DFT results

Rh3ZnGa2 (P4/mmm) by r2SCAN meta-GGA → electronic density of states near the Fermi level (within about 0.2 eV) 0.210 states/eV per atom
MgAl2TiO6 (R3) by DFT (PBEsol) → B_0 207 GPa
TiNb3W2Al2 (I4mm) by optB88-vdW → electronic density of states near the Fermi level (within about 0.4 eV) 0.667 states/eV per atom
MgCd2S3 (I-4m2) by r2SCAN meta-GGA (remark: without LO-TO splitting) → ω_max(Γ) 352 1/cm
MgZnRh2N2 (P4/mmm) by PET-OMAD-S (machine-learned potential) → volume 11.7 Å3/atom
Ca2RhNiZn (Imm2), pressurized to 9 GPa by PET-OMat-S (machine-learned potential) → volume 17.9 Å3/atom
BaPtGe3 (Fmm2) by r2SCAN+rVV10 → electronic density of states near the Fermi level (within about 0.4 eV) 0.322 states/eV per atom
Sn2SiC (P3m1), +2% uniaxial strain along [0001], other dimensions held by rSCAN → electronic density of states near the Fermi level (within about 0.2 eV) 0.169 states/eV per atom